DFT results

crystal, space group, case, theory, remark, result
"β-Si3N4(0001) (NH2: 6.0 nm⁻², NH: 6.0 nm⁻²)", -, "band of the rock of CH3 bonded to C (mixed with the rock of CH2 bonded to C and N; the lower in wavenumber of 2 such; 2 modes per cell) at the reacting site after the step N-H* + Hf(NEtMe)4 → N-Hf(NEtMe)3* + HNEtMe, simulation cell of 1.5 nm²", r²SCAN+rVV10, such values missed their lab check in r2SCAN+rVV10; the product may have lower forms, intensity-weighted ⟨ν̃_harm⟩ 794 cm^-1; harmonic wavenumber with deuterium substituted for hydrogen 590 cm^-1
polar orthorhombic HfO2, Pca2_1, "Ta-Mg pair (Ta(Hf)–Mg(Hf)), charge -2, spin 1/2, about C1 symmetry, nucleus: O with 1 Ta at 2.03 Å and 2 Hf at 2.11 to 2.15 Å, 2.03 Å from the atom with the most spin", HSE06, the electron may be partly the host's own, ¹⁷O principal hyperfine coupling constant (smallest in magnitude) -5.18 MHz; ¹⁷O HFC principal value A_ii (second largest in magnitude) 7.67 MHz; ¹⁷O A-tensor eigenvalue of largest magnitude 8.56 MHz; core-polarization contribution to the ¹⁷O isotropic hyperfine coupling constant 1.62 MHz
(10-10) α-quartz SiO2 bearing 7.6 vicinal OH groups per nm², -, "etch step (*O)3SiF + HF(g) → (*O)2SiF2 + *OH (HF breaking the Si-O back bond, with a neighbouring group of the surface as the proton's relay), in-plane cell area of 1.31 nm²", r²SCAN+rVV10, -, "theoretical pre-reaction bandgap of the thin slab with surface states 6.30 eV; theoretical E_g of the thin slab at the TS, surface states included 6.18 eV; theoretical E_g of the thin slab with adsorbed products, surface states included 6.11 eV"
MgO, Fm-3m, "F on O's site next to N on O's site, charge +1, spin 1/2, about C2 symmetry, nucleus: O with 6 Mg at 2.09 to 2.12 Å, 2.97 Å from the atom with the most spin, mean of 2 alike", HSE06, -, isotropic hyperfine parameter a for ¹⁷O -6.48 MHz; ¹⁷O anisotropic HFCC A_aniso (A∥ = A_iso + 2A_aniso) -4.75 MHz; ¹⁷O quadrupolar coupling constant C_Q -0.40 MHz; nuclear quadrupole coupling asymmetry η 0.43; integrated spin magnetization in the atom's Voronoi volume 0.026 electrons; net s-electron spin within the atom's projector augmented-wave sphere 0.001 electrons